Computed values

Zr3B4S (P63/mmc) was studied in phonons alone in r²SCAN, at 300 K, where its electronic mean free path ℓ at room temperature calculated with r²SCAN equals 29.0 nm.

Within DFT-r2SCAN, tetragonal K2Nb2O5 (P4/mmm, No. 123) (remark: the magnetic order is undecided) is found to have a largest atom-resolved magnetic moment of 0.32 Bohr magnetons, a net magnetization of 0.16 T, a magnitude of the spin polarisation P at the Fermi energy of 7 % and an energy of the lowest non-ferromagnetic order relative to the ferromagnetic state of 1 meV per magnetic atom.

AgCl (Pm-3m) was studied in r²SCAN+rVV10, averaged at 300 K, where its direction-averaged hole mass equals 1.35 m_0.

Within r²SCAN+rVV10, tetragonal Nb3Pb4BiTe2 (P4/mmm, No. 123) is found to have a volume of 26.8 Å^3/atom.

orthorhombic AlSb (Pnnm, No. 58) was studied in r²SCAN+rVV10, where its density ρ equals 4.15 g/cc and its cohesive energy per atom equals 3.42 eV atom⁻¹. Experimentally, AlSb (F-43m) has a density of 4.26 g/cm³ (300 K). Experimentally, AlSb (zincblende, F-43m) has a cohesive energy of 694 kJ/mol (298 K, atomization enthalpy from thermochemical data).

Within AMSET without the carriers' screening of phonons (r²SCAN's bands fitted to HSE06's, with spin-orbit coupling), CaPbSnTe3 (Imm2) (temperature: 600, bands: hse06, carriers: holes, doping: 19) is found to have a S (AMSET, p = 10¹⁹ cm⁻³, T = 600 K) of 303 μV K⁻¹, a (S²σ)_max for hole doping (AMSET, T = 600 K) of 17.4 μW/(cm K²), a p-type PF_max (AMSET, best axis, 600 K) of 56.1 μW/(cm K²), an AMSET p-type PF_best/PF_worst at 600 K and the optimal doping for the best axis of 13.8 and a p-type zT_max at 600 K for an assumed κ_lat of 0.53.

Within Boltzmann equation in PET-MAD, on a structure that the potential relaxed and DFT didn't, triclinic Hg3CrO6 (P-1, No. 2) (temperature: 300) is found to have a phonon ⟨Γ/ω⟩ at room temperature (MLIP, BTE) of 36.17 %.

Within r²SCAN+U, orthorhombic BeAlCrO4 (Pnma, No. 62) is found to have a density ρ of 4.18 g/cc and an energy relative to the most stable decomposition products of -5 meV atom⁻¹.